orthorhombic CaYMn2O6 (space group Pmc21, No. 26) by r2SCAN+U (remark: metallic, and in good metals electrons carry most of the heat) → bulk over shear modulus 2.44, longitudinal sound speed 7.47 km/s, transverse sound speed 3.85 km/s, mean sound speed 4.31 km/s, Debye temperature 580 K, minimum lattice thermal conductivity 1.7 W/(m K)
β-Cd3TeO6 by r²SCAN → nearest neighbours (Te–O) 1.94 Å, nearest neighbours (Cd–O) 2.25 Å
monoclinic BaAu4As2 (space group C2/m, No. 12) by r2SCAN+rVV10 → field gradient Vzz (Ba) -9.37 ×10²¹ V/m², field gradient's asymmetry (Ba) 0.04, quadrupole coupling size (Ba) 53.5 MHz, highest NQR line (Ba) 26.7 MHz, field gradient Vzz (As) 17.6 ×10²¹ V/m², field gradient's asymmetry (As) 0.23
tetragonal CeGd4N5 (space group I4/m, No. 87) by r²SCAN → volume 16 Å³ per atom
α-LiVO(PO4) by r2SCAN+U → electron effective mass 3.10 electron masses
NaSnSbTe3 (space group P3m1), 119Sn Mössbauer spectrum by r2SCAN+rVV10 → isomer shift against CaSnO3 or SnO2 (Sn) 3.49 mm/s, quadrupole splitting (Sn) 0.12 mm/s, field gradient Vzz (Sn) -1.49 ×10²¹ V/m², field gradient's asymmetry (Sn) 0.00
Ag6InO8Cl (space group Fm-3m) by r²SCAN → nearest neighbours (Ag–O) 2.07 Å, nearest neighbours (In–O) 2.32 Å, nearest neighbours (Ag–Cl) 3.47 Å
tetragonal LaRh2Zn4 (space group P42/mnm, No. 136) by r²SCAN → resistivity times mean free path along worst axis 18.4 ×10⁻¹⁶ Ω m²
rhombohedral K8PuO6 (space group R-3, No. 148) by r2SCAN+rVV10 → magnetisation 0.064 T
monoclinic CaMnInCl5 (space group C2/c, No. 15) by r2SCAN+U+rVV10 → formation energy -1.8 eV per atom
rhombohedral Li6TeO6 (space group R-3, No. 148) by r²SCAN → hole mass (in the ab plane) 5.4 m_e, hole mass (along c) 5.3 m_e
monoclinic Ag3IrBr7 (space group Cm, No. 8) by r2SCAN+rVV10 → calculated band gap with spin-orbit coupling 0.00 eV
Co5Zn2AlB2 (space group P4/mbm) by r²SCAN → field gradient Vzz (Zn) -0.92 ×10²¹ V/m², field gradient's asymmetry (Zn) 0.23, quadrupole coupling size (Zn) 2.70 MHz, highest NQR line (Zn) 0.802 MHz, field gradient Vzz (Al) -0.09 ×10²¹ V/m², field gradient's asymmetry (Al) 0.00
tetragonal LaY4Cu5 (space group P4/mmm, No. 123) by r²SCAN → plasma frequency 4.80 eV, rms Fermi velocity 5.58 ×10⁵ m/s, resistivity times mean free path 12.3 ×10⁻¹⁶ Ω m², lowest plasma frequency 3.93 eV, highest plasma frequency 5.18 eV, resistivity times mean free path along best axis 10.6 ×10⁻¹⁶ Ω m²
orthorhombic ThPt (space group Cmcm, No. 63) by r²SCAN → interband ε2 (3 eV) 10, interband ε2 (5 eV) 10
WMo3Fe8 (space group R3m) by r²SCAN → volume 13 Å³ per atom
orthorhombic Rb2PtPo2 (space group Immm, No. 71) by r2SCAN shifted to the HSE06 gap + spin-orbit coupling → refractive index at 589 nm (along a) 4.35, refractive index at 589 nm (along b) 3.17, refractive index at 589 nm (along c) 2.34
tetragonal Mg4PtCu (space group I422, No. 97) by r²SCAN → states at the Fermi level 0.36 per eV per atom
monoclinic Tl2Mn(SeO4)2·6H2O (space group P21/c, No. 14) by r2SCAN+U → electron mass (at 2° from [101]) 0.91 m_e, electron mass (at 21° from [10−1]) 0.99 m_e, electron mass (along b) 2.6 m_e
orthorhombic ZrVRu (space group Imma, No. 74) by r²SCAN → absorption of a small sphere in water (400 to 700 nm) 9.5 μm²/μm³, absorption of a small sphere in water (700 to 1350 nm) 3.1 μm²/μm³
monoclinic Tl2TbYS4 (space group P2/m, No. 10) by r2SCAN+rVV10 shifted to the HSE06 gap → refractive index at long wavelengths 2.57, electronic permittivity 6.61, refractive index at 589 nm 2.75, birefringence at long wavelengths 0.078, birefringence at 589 nm 0.098, onset of direct absorption at 1 per μm 3.27 eV
monoclinic Ag5AsS5 (space group C2/m, No. 12) by r²SCAN → resistivity times mean free path along worst axis 29.4 ×10⁻¹⁶ Ω m²
hexagonal Zr6PdSb2 (space group P-62m, No. 189) by r²SCAN → shear modulus 64.1 GPa, Young's modulus 164 GPa, Poisson ratio 0.28, density 7.53 g/cm³, hydrostatic bulk modulus 121 GPa, universal anisotropy index 0.13
monoclinic Y4CTe2Se (space group P2/m, No. 10) by r²SCAN → bulk modulus 77 GPa